gas-phase silylation Ni(tmeda)Cl2 + Si2H6 → Ni(tmeda)(SiH3)Cl + SiH3Cl, tmeda: tetramethylethylenediamine / ωB97M-V//ωB97X-D3(BJ) (remark: not checked against measurements) / activation enthalpy at 298 K (from separated reactants, singlet path) 100.7 kJ/mol
free-standing 2H-WS2 ML with Co at one W site and an H atom adsorbed beside it / HSE (remark: such values missed their lab check) / transition level above valence band (-1/-2) 2.51 eV / transition level below conduction band (-1/-2) -0.15 eV / transition level relative to the vacuum level (-1/-2) -3.60 eV
gallium arsenide (GaAs), arsenic vacancy defect (Vac_As), charge 0, spin 1/2, about Cs symmetry, nucleus: As with 4 Ga at 2.44 to 2.48 Å, 2.48 Å from the atom with the most spin, mean of 2 alike / DD-PBE0 on HSE06 geometries (remark: this charge is never the stable one; the sign means little, as η is near 1) / quadrupole coupling eQVzz/h of ⁷⁵As 23.2 MHz
gaseous CdO, name: cadmium monoxide / ωB97X-D3(BJ) (remark: the neutral has a lower form) / Hirshfeld charge on the Cd atom 0.37 e / Hirshfeld charge on the O atom -0.37 e